DFT results

monoclinic hafnium oxide, Nb–N complex (Nb_Hf–N_i), charge -1, spin 1/2, about C1 symmetry, nucleus: Hf with 7 O at 2.05 to 2.24 Å, 4.09 Å from the atom with the most spin
functional: PBEsol on HSE06 geometries
remark: hardly checked against measurements for such a metal; this charge is never the stable one; the isotropic part lacks core polarization
A_iso(¹⁷⁷Hf): 7.38 MHz
¹⁷⁷Hf dipolar HFC A_dip (A∥ = A_iso + 2A_dip): 0.70 MHz